formula & space group & measured & theory & result \\
\hline
RhFe & No. 65 & - & LDA & density 10.59 g/cm³; mean distance to the nearest neighbour 2.507 Å; lattice constant a 2.713 Å; lattice constant b 4.352 Å; lattice constant c 4.216 Å; mean distance from the Rh site to its 14 nearest neighbours 2.702 Å \\
D022 TaPd$_{3}$ & No. 139 & a = 3.88, c = 7.978 Å (D022) & PBEsol & density 13.91 g/cm³; mean distance to the nearest neighbour 2.739 Å; lattice constant a 3.874 Å; lattice constant c 7.957 Å; mean distance from the Pd site to its 12 nearest neighbours 2.764 Å \\